compound; space group; functional; ΔE_mix vs. P63/mmc Co and P63/mmc Ir [meV atom⁻¹]
orthorhombic Ir₃Co; Imm2, No. 44; MACE-MPA-0 (machine-learned potential); -27.91